Simulation summary

## Si-doped AlGaN (30% Al, [Si] = 10^19.25 cm⁻³) grown at 1200 °C with Δμ(N) = −1 eV
VASP (PBEsol, Makov-Payne) results
log10 electron carrier concentration (cm^-3): 19.25
log₁₀(([V_cat]_free + [V_cat]_bound)/cm⁻³): 9.902
thermodynamic supersaturation of the donor impurity: -0.598 eV